{"formula": "RhCo2", "sg": "Fd-3m", "xc": "PBEsol+DMFT", "largest long-lived d-shell local moment in the paramagnetic state [μB]": 0.889, "maximum equal-time d-shell moment [μB]": 1.655}
{"formula": "Sc2TaV5Ru8", "sg": "I4/mmm", "xc": "PBEsol", "longitudinal wave speed c_L in a polycrystal [km/s]": 6.146, "isotropic aggregate V_S [km/s]": 3.170, "Θ_D (elastic) [K]": 438.2}